Simulation summary

LiPoO₂Br (P2₁/m) by PBEsol -> volume 18.5 Å³ per atom
FeCoPt₆ (Fm3̄m) by r²SCAN+rVV10 -> volume 14.4 Å³ per atom
Nb₃Mo (P4/mmm) by SevenNet-l3i5 (machine-learned potential) -> volume 17.7 Å³ per atom
GaSF (Pnnm) by HSE06+D3 -> volume 18.0 Å³ per atom
HfVZrCrN₄ (Pmm2) by HSE06 -> volume 10.6 Å³ per atom
Ta8Pb (I4/mmm) by SevenNet-0 (machine-learned potential) -> volume 18.7 Å³ per atom
Li₉Mg₂CoO₃ (P3̄m1) by PBEsol -> volume 12.6 Å³ per atom
Ba₂Ru₂AsP (Imma) by r²SCAN+SOC -> volume 28.3 Å³ per atom